Simulation summary

Q: What does r²SCAN give for Cl4 In1 K1 in I-4, no. 82?
A: The ΔE_f is -1.65 eV per atom.

Q: What does r²SCAN give for Zr2Ag3Ge in Pmm2?
A: The ΔE_f is -0.18 eV per atom.

Q: What does r²SCAN give for Be2 S1 Te3 Zn2 in P-4m2, no. 115?
A: The ΔE_f is -0.58 eV per atom.

Q: What does N12 give for Sc2Pd3In2 in R-3m?
A: The ΔE_f is -0.67 eV per atom.

Q: What does PBEsol give for Mg1 N1 Sc1 Ti2 in P4/mmm, no. 123?
A: The ΔE_f is -0.80 eV per atom.

Q: What does optB88-vdW give for Ge2 Ta1 in Fddd, no. 70?
A: The ΔE_f is -0.02 eV per atom.

Task: estimate the HSE06 result for TaIrTiAl in F-43m (remark: not the ground state).
Answer: ΔE_f -0.71 eV per atom

Q: What does AM05 give for Ba1 Bi1 Nb1 O6 in P312, no. 149?
A: The ΔE_f is -2.05 eV per atom.

Q: What does vdW-DF-cx give for ordered Ta3Te0.5S1.5 in Amm2, no. 38 (remark: doubtful: it includes the strain energy of another functional's geometry)?
A: The ΔE_f is -0.64 eV per atom.

Task: estimate the rSCAN result for In1 Mg2 Ru1 in P6_3/mmc, no. 194 (remark: doubtful: it includes the strain energy of another functional's geometry).
Answer: ΔE_f -0.09 eV per atom

Task: estimate the PBEsol result for Br5 I1 Pt1 Tl2 in I4mm, no. 107.
Answer: ΔE_f -0.68 eV per atom

Q: What does r²SCAN give for Au5 Cu1 in P4/mmm, no. 123?
A: The ΔE_f is -0.03 eV per atom.